Computed values

PET-OMat-S (machine-learned potential) gives tetragonal CoCu₂Zr in I4/mmm (remark: without LO-TO splitting) a highest-frequency Γ mode without LO–TO splitting of 240 1/cm. DFT-PBEsol gives the rhombohedral AlCo₂Ni(112̄0) surface in R3m (film thickness 3.8 Å) a mean nearest-neighbor separation of 2.344 angstrom, a film thickness (nucleus to nucleus) of 2.998 angstrom and a closest atom–atom distance of 2.203 angstrom. DFT-r2SCAN gives a neutral Sc vacancy in ScHf2Ga9 in P4/mmm (48-atom cell, from the pure elements) an E_form of 2.18 eV. DFT-r2SCAN gives arsenic replacing vanadium (12-fold site) in tetragonal B₂V₃ in P4/mbm (1 in every 18 substituted) an a-axis lattice constant of 5.700 angstrom, a c-axis lattice parameter of 3.013 angstrom, an average of the 12 shortest interatomic distances from the doping site of 2.534 angstrom and a relative change in mean atomic volume of 0.197 %. DFT (LDA) predicts that the monoclinic S₄SeSr₅(100) surface in C2/m (film thickness 18.4 Å) has an electron affinity χ of 2.06 eV. rev-vdW-DF2 gives Sn substituting for Bi (12-fold site) in Ba5Bi2O2 in P4/mmm (1 in 8) a theoretical highest occupied to lowest unoccupied eigenvalue gap of 0.000 eV. r2SCAN+SOC gives the tetragonal O₆Rh₂W(001) surface in P4₂/mnm (film thickness 4.5 Å) a surface formation energy of 2.10 J/m². HISS predicts that the monoclinic EuKO₃Pd(100) surface in C2/m (film thickness 12.6 Å) has a largest local magnetic moment (spin contribution) of 5.971 μB. DFT-r2SCAN predicts that the tetragonal AgSe₂Y(001) surface in P4̄2₁m (film thickness 12.8 Å) has an electron affinity χ of 3.55 eV. SCAN+rVV10 predicts that selenium replacing nitrogen in cubic silver tetracyanoborate (AgBC₄N₄) in P4̄3m (1 in every 16 substituted) (remark: doubtful: it includes the strain energy of another functional's geometry) has a ΔE_sub of 2.96 eV. DFT-HSE06 gives monoclinic Ag₅As₂NaS₈ in Pm a median of the energy distribution of optical transitions of 6.005 eV. r2SCAN+D3(BJ)-ATM gives rhombohedral Ba₈IrSr₆ in R3̄ an enthalpy of formation of -0.06 eV atom⁻¹. DFT-HSE06 gives the cubic AlCoIrMg(110) surface in F4̄3m (film thickness 12.6 Å) (remark: doubtful) a work function Φ of 4.18 eV. DFT-HSE06 gives orthorhombic indium(II) sulfide (InS) in Pnnm a theoretical largest gap near EF of 2.524 eV and a theoretical highest occupied to lowest unoccupied eigenvalue gap of 2.524 eV. Experimentally, it has a band gap of 2.07 eV (orthorhombic, 4.2 K). HSE03 predicts that a thin film exposing the (110) face of Al₂Ir₂NiRu₃ (thickness t ≈ 8 Å (ordered-cell indices), Cu substitution at the outermost Al sites) has a density of electronic states g(E) within roughly 0.2 eV on either side of the Fermi level of 0.740 states/eV per atom. DFT-r2SCAN predicts that the (001) surface of K2Pd3Te4 in Fmmm (20.2 Å film) has an IP of 3.68 eV. DFT-PBEsol predicts that tetragonal Co₂IrTi₃ in P4/mmm has an enthalpy of formation of -0.55 eV atom⁻¹. r2SCAN-L predicts that a neutral gallium vacancy (site 3 of 3) in tetragonal Cu₃Ga₄PdY₂ in P4̄m2 (30-atom host supercell, chemical potentials taken from the elemental phases) (remark: doubtful: it includes the strain energy of another functional's geometry) has an E_form of 1.47 eV. PET-OMat-S (machine-learned potential) gives ruthenium replacing iron (next to 8 Fe) in D03 Fe₃Ga (1 in every 24 substituted) a ΔE_sub of 0.75 eV. DFT (LDA) gives tetragonal Al₄As₂GaSb₃ in I4̄m2 (remark: doubtful: it includes the strain energy of another functional's geometry) an enthalpy of formation of -0.20 eV atom⁻¹. optB88-vdW gives a neutral nitrogen vacancy (next to 6 Ta) in trigonal C₂N₃Nb₂Ta₃ in P3m1 (40-atom host supercell, chemical potentials taken from the elemental phases) (remark: doubtful: it includes the strain energy of another functional's geometry) an E_form of 3.74 eV. DFT-r2SCAN predicts that the orthorhombic LuZn₂(110) surface in Imma (film thickness 9.1 Å) has a mean nearest-neighbor separation of 2.642 angstrom, a film thickness (nucleus to nucleus) of 8.354 angstrom and a closest atom–atom distance of 2.502 angstrom. DFT-r2SCAN gives nickel replacing palladium (13-fold site) in tetragonal CuPd₆Sn₂ in P4₂/mnm (1 in every 24 substituted) a ΔE_sub of 0.79 eV. DFT-PBEsol predicts that hexagonal Al₃OsU₂ in P6₃/mmc has an a-axis lattice constant of 5.238 angstrom, a c-axis lattice parameter of 8.868 angstrom, a ρ of 11.78 g/cm^3, a mean nearest-neighbor separation of 2.770 angstrom and an Os–neighbour distance averaged over the 6 closest atoms of 2.681 angstrom. In experiments on Al3OsU2 (P63/mmc), a = 5.38, c = 8.482 Å (MgZn2 type) and the density is 11.65 g/cm³ (MgZn2 type (C14), X-ray density). DFT-r2SCAN gives a neutral Al vacancy (site 1 of 2) in In3AlAs4 in Pm (32-atom cell, from the pure elements) (remark: doubtful: it includes the strain energy of another functional's geometry) an E_form of 4.03 eV. DFT-HSE06 predicts that P substituting for As in Pa3As4 in I-43d (1 in 16) (remark: doubtful: it includes the strain energy of another functional's geometry) has a ΔE_sub of -0.32 eV. DFT-r2SCAN gives Mg2ZnCdTeSe3 in Cm an electron band mass of 0.15 m_0. DFT-r2SCAN gives a neutral tellurium vacancy (site 4 of 5) in monoclinic Ge₆STe₅ in Pm (24-atom simulation cell) an average outward relaxation of the first-neighbor shell around the defect of -0.185 angstrom and a maximum atomic displacement in the host lattice of 1.130 angstrom. PET-MAD-S 1.6 (machine-learned potential) predicts that neutral interstitial silver in tetragonal AgPd₂Sn in P4/mmm (32-atom host supercell, chemical potentials taken from the elemental phases) (remark: doubtful: a label or description may not fit the structure that was computed) has an E_form of 3.06 eV. r2SCAN-L gives tetragonal Bi₂Mg₁₀NiRh₇ in I4/mmm (near pair) a density of electronic states g(E) within roughly 0.4 eV on either side of the Fermi level of 0.487 states/eV per atom. PET-OMAD-S (machine-learned potential) predicts that rhombohedral InS₂Sc in R3̄m has a bulk modulus K of 52 GPa. DFT-r2SCAN predicts that As substituting for Ge (site 4 of 5) in SnGe5 in P63mc (1 in 40) (remark: doubtful: the moment doesn't fit the electron count, so bands are partly filled on this k-mesh) has a total spin magnetic moment of the cell of 0.509 μB and a largest local magnetic moment (spin contribution) of 0.031 μB.